Simulation summary

TiCoRhSi (Cmmm), +2% biaxial strain in the (001) plane
functional: r2SCAN meta-GGA
lattice constant a: 5.600 Å
lattice constant b: 6.831 Å
lattice constant c: 10.84 Å
density: 7.618 g/cm³
mean distance to the nearest neighbour: 2.580 Å
shortest distance from Ti to its first shell of neighbours: 2.555 Å

Ge2 Pd5 Sr1 (Immm), at p = 6 GPa
functional: r2SCAN meta-GGA
lattice constant a: 3.899 Å
lattice constant b: 7.122 Å
lattice constant c: 9.850 Å
density: 9.289 g/cm³
mean distance to the nearest neighbour: 2.512 Å
shortest distance from Pd to its first shell of neighbours: 2.414 Å